r²SCAN + spin-orbit coupling run on orthorhombic intermetallic Pd5In3 (space group Pbam, #55), r²SCAN geometry, c < a < b setting finished: specific Sharvin conductance, (111) plane = 0.482 ×10¹⁵ S/m²
RPBE//rev-vdW-DF2 run on C6H6* adlayer on hexagonal MoSi2(10-11) (Si termination), in-plane cell area 1.07 nm² (remark: not checked against measurements; a forced packing, past saturation) finished: average adsorption energy per adsorbate at a coverage of 2.8 nm⁻² (negative if bound) = 1.44 eV
TASK run on O vacancy near the interface of monoclinic HfO2(001) on amorphous SiO2, 0.2 Å into the monoclinic HfO2 from interface 1, at a site bonded to 2 Hf + 1 Si (remark: one site in one model; one charge is only metastable; the defect moves or rebonds away from this site; the same calculation in HSE06 missed its lab check) finished: (+2/+1) charge transition level above the VBM of monoclinic HfO2 = 6.78 eV
optB88-vdW//rev-vdW-DF2 run on H transfer to the surface, SiH3OC(CH3)(CHC(CH3)(O))* → SiH2OC(CH3)(CHC(CH3)(O))* + H*, on Ru(0001) (remark: the same calculation in rev-vdW-DF2 missed its lab check; it probably has a faster way to split; no saddle, as the path falls straight to the products; a reactant or product has no intact minimum) finished: E_max(proposed path) − E(gas-phase reactant) = -3.93 eV
RPBE ΔSCF on r²SCAN+rVV10 geometries run on gaseous 1-methylcyclopentadiene (MeCpH), C atom (bonded to H and 2 C; C-C 1.35 to 1.46 Å; the higher in binding energy of 2 such), single molecule in vacuum finished: E_B(C 1s) (E_vac = 0, calibrated to one experimental line) = 290.06 eV, C 1s binding energy shift relative to C bonded to 4 H in gas-phase CH4 = -0.78 eV
harmonic transition-state theory on rev-vdW-DF2 run on reaction Hf(cyclo[CCHCHCHCH])* → Hf* + cyclo[CCHCHCHCH]* on Hf/N-terminated HfN(100) (remark: this method missed its lab check on barriers; the program warned about an electronic state; DFT didn't follow the whole path) finished: log10 of the forward rate coefficient in s⁻¹ at 200 °C = -7.5, log10 of the forward rate coefficient in s⁻¹ at 300 °C = -4.0, log10 of the forward rate coefficient in s⁻¹ at 400 °C = -1.5, log10(k_rev/s⁻¹) at 300 °C, per site at unit coverages = 8.5
optB88-vdW//rev-vdW-DF2 run on reaction Ti(N(CH3)2)4(g) + 7/2 [AlH(CH3)2]2(g) → TiAl2(s) + 4 Al(N(CH3)2)(CH3)2(g) + AlH2(CH3)(g) + 5 CH4(g) (remark: this method missed its lab check, putting depositions too far uphill) finished: ΔE_rxn (electronic) = -0.73 eV, reaction Gibbs energy at 200 °C with all gaseous species at partial pressures of 1 bar = -3.76 eV, reaction Gibbs energy at 300 °C with all gaseous species at partial pressures of 1 bar = -4.43 eV, reaction Gibbs energy at 400 °C with all gaseous species at partial pressures of 1 bar = -5.07 eV
r²SCAN+rVV10 with PBEsol's Born charges and ε∞ run on rutile TiO2 with 1 Hf for Ti in 8 formula units, (001) film at -2% biaxial strain, space group C2/m, the ideal rutile cell's axes a ≤ b, single domain at 0 K and fixed strain (remark: this method missed its lab check; undoped rutile TiO2 comes out much too soft) finished: out-of-plane ε_r between E = −1 and +1 MV/cm = 218, out-of-plane induced polarization at 1 MV/cm = 19.21 μC/cm2, ESD (1 MV/cm, field normal to film) = 8.25 J/cm³